| crystal | symmetry | functional | B_0 [GPa] |
|---|---|---|---|
| SrAlB2O6 | R-3 | GGA-PBEsol | 105 |
| tetragonal Al6CuIr | P4/mmm | PET-MAD-S 1.6 (machine-learned potential) | 127 |